Simulation summary

[r2SCAN meta-GGA] BaPb2TeO6 (P21/c): Te–O nearest-neighbor distance = 1.93 Å, Pb–O nearest-neighbor distance = 2.34 Å, Ba–O nearest-neighbor distance = 2.64 Å
[r2SCAN meta-GGA] Ca3Ni2Zn2Sb4 (P-3m1): ⟨V_Bader⟩(Ca) = 14.6 Å3, ⟨V_Bader⟩(Ni) = 19.9 Å3, ⟨V_Bader⟩(Zn) = 17.0 Å3, ⟨V_Bader⟩(Sb) = 36.1 Å3
[HSE06 hybrid DFT] Na2Cu2SnS4 (C2/m): calculated direct band gap = 0.48 eV, calculated fundamental gap including spin–orbit effects = 0.48 eV, calculated lowest direct bandgap including spin-orbit interaction = 0.48 eV
[r²SCAN+rVV10] 2H-LaBr2: n(La 5d) per atom summed over filled states = 1.9, n(La 4f) per atom summed over filled states = 0.2, mean energy of the filled lanthanum 4f states measured from the valence band edge = -2.52 eV, n(Br 4p) per atom summed over filled states = 5.3, mean energy of the filled bromine 4p states measured from the valence band edge = -4.48 eV